Simulation summary

Within HSE06, Cl incorporated on the O sublattice (Cl_O) in MgZn2O3 in No. 44 (Wyckoff position 4d (0, 0.17, 0.75)) is found to have a transition level above valence band (+1/0) of 3.14 eV and a transition level below conduction band (+1/0) of 0.06 eV.
A Ca-on-Cu antisite defect (Ca_Cu) in CaCuP in No. 194 was studied in HSE06, where its transition level above valence band (+1/0) equals 0.38 eV and its transition level below conduction band (+1/0) equals 0.04 eV.
Within r2SCAN+rVV10 with HSE06 band edges, a Rb-site vacancy (V_Rb) in Cs2RbInP2 in No. 72 is found to have a transition level above valence band (0/-1) of 0.51 eV and a transition level below conduction band (0/-1) of 1.05 eV.
N incorporated on the O sublattice (N_O) in y-Y2Si2O7 (crystallographic site 2e, x/a = 0.99, y/b = 0.25, z/c = 0.34) was studied in HSE06, where its transition level above valence band (+1/0) equals 1.09 eV, its transition level below conduction band (+1/0) equals 5.98 eV, its transition level above valence band (0/-1) equals 1.95 eV and its transition level below conduction band (0/-1) equals 5.12 eV.
Within r2SCAN, a B–Ga defect pair (B_Ga–Ga_i) in wurtzite GaN (remark: B_Ga–Ga_i(+3) has rearranged away from the named sites) is found to have a transition level above valence band (+3/+1) of 1.25 eV.
Experiment gives InP (F-43m) a defect level above the valence band of 41.3 meV (for C, acceptor, P site) and a defect level above the valence band of 41.3 meV, or 0.0413 eV (for C, acceptor). Within HSE06, C incorporated on the P sublattice (C_P) in zinc blende InP in No. 216 is found to have a transition level above valence band (0/-1) of 0.04 eV and a transition level below conduction band (0/-1) of 1.37 eV.
Within HSE06, Si incorporated on the Al sublattice (Si_Al) in La3MgAlS7 in No. 173 is found to have a transition level above valence band (+1/-1) of 3.20 eV and a transition level below conduction band (+1/-1) of 0.17 eV.
Within r2SCAN with HSE06 band edges, a H interstitial (H_i) in ordered ZnSe0.25S0.75 in No. 160 is found to have a transition level above valence band (+1/-1) of 1.67 eV and a transition level below conduction band (+1/-1) of 1.05 eV.
Pb incorporated on the Bi sublattice (Pb_Bi) in BiCuO2 in No. 11 was studied in r2SCAN+rVV10 with HSE06 band edges, where its transition level above valence band (0/-1) equals 0.04 eV and its transition level below conduction band (0/-1) equals 1.79 eV.
Within HSE06, a Se-on-Cd antisite defect (Se_Cd) in ordered CdTe0.75Se0.25 in No. 160 (3a (0, 0, 0.74)) (remark: further charges may be stable) is found to have a transition level above valence band (+1/0) of 0.13 eV and a transition level below conduction band (+1/0) of 1.06 eV.
Within DD-RSH-CAM, Te incorporated on the Sb sublattice (Te_Sb) in SrAl2Sb2O7 in No. 155 is found to have a transition level above valence band (-2/-3) of 5.15 eV and a transition level below conduction band (-2/-3) of 0.53 eV.
Within DD-RSH-CAM, a Cu-site vacancy (V_Cu) in wurtzstannite Cu2CdGeS4 is found to have a transition level above valence band (0/-1) of 0.09 eV and a transition level below conduction band (0/-1) of 2.14 eV.
Within HSE06, a Sr–F defect pair (Sr_Zr–F_i) in monoclinic ZrO2 (remark: Sr_Zr–F_i(-1) can rearrange into a lower defect; the host may rearrange around Sr_Zr–F_i(-1); Sr_Zr–F_i can rearrange into a lower defect) is found to have a transition level above valence band (-1/-3) of 2.24 eV and a transition level below conduction band (-1/-3) of 2.96 eV.
Within DD-RSH-CAM, a S-site vacancy (V_S) in ordered SrSe0.2S0.8 in No. 12 (on the 4i (0.4, 0, 0.1) site) (remark: further charges may be stable) is found to have a transition level above valence band (+2/+1) of 2.09 eV, a transition level below conduction band (+2/+1) of 1.98 eV, a transition level above valence band (+1/0) of 3.24 eV and a transition level below conduction band (+1/0) of 0.83 eV.
An Al–Nb defect pair (Al_Hf–Nb_Hf) in monoclinic HfO2 was studied in HSE06, where its transition level above valence band (+1/0) equals 0.61 eV, its transition level below conduction band (+1/0) equals 5.08 eV, its transition level above valence band (0/-1) equals 4.11 eV, its transition level below conduction band (0/-1) equals 1.58 eV, its transition level above valence band (-1/-2) equals 4.70 eV and its transition level below conduction band (-1/-2) equals 0.99 eV.
Within HSE06, O vacancy in Sb2S6O21 in P-1 (site 2i at 0.38 0.09 0.09) is found to have a transition level above valence band (+2/0) of 1.86 eV and a transition level below conduction band (+2/0) of 4.12 eV.
Within r2SCAN with HSE06 band edges, Cl incorporated on the O sublattice (Cl_O) in RbBe2P3O10 in No. 15 (Wyck. 8f, x/a = 0.17, y/b = 0.07, z/c = 0.86) is found to have a transition level above valence band (+1/-1) of 4.70 eV and a transition level below conduction band (+1/-1) of 2.90 eV.
Within HSE06, a H interstitial (H_i) in Ba2MgBiSb in No. 36 is found to have a transition level above valence band (+1/-1) of 0.46 eV and a transition level below conduction band (+1/-1) of 0.73 eV.
Within HSE06, O incorporated on the F sublattice (O_F) in Ba(PF6)F in No. 2 (on the 2i (0.4, 0.69, 0.25) site) is found to have a transition level above valence band (+1/0) of 1.51 eV, a transition level below conduction band (+1/0) of 7.17 eV, a transition level above valence band (0/-1) of 2.97 eV and a transition level below conduction band (0/-1) of 5.71 eV.
Within DD-RSH-CAM, a H interstitial (H_i) in Zn3TeSe2 in No. 9 is found to have a transition level above valence band (+1/-1) of 1.62 eV and a transition level below conduction band (+1/-1) of 1.19 eV.
A Sb-on-Se antisite defect (Sb_Se) in Ga4SnSb2Se in No. 121 was studied in r2SCAN+rVV10 with HSE06 band edges, where its transition level above valence band (0/-1) equals 0.02 eV and its transition level below conduction band (0/-1) equals 0.65 eV.
A H interstitial (H_i) in sulvanite-type Cu3TaS4 was studied in r2SCAN with HSE06 band edges, where its transition level above valence band (+1/0) equals 1.42 eV, its transition level below conduction band (+1/0) equals 1.50 eV, its transition level above valence band (0/-1) equals 1.77 eV and its transition level below conduction band (0/-1) equals 1.15 eV.
Within r2SCAN with HSE06 band edges, Mg incorporated on the Cu sublattice (Mg_Cu) in Cu2HgSiTe2S2 in No. 5 is found to have a transition level above valence band (+1/0) of 1.00 eV and a transition level below conduction band (+1/0) of 0.01 eV.
Within HSE06, V on Mg's site in MgCd4Se5 in I-4 is found to have a transition level above valence band (+1/0) of 1.49 eV and a transition level below conduction band (+1/0) of 0.45 eV.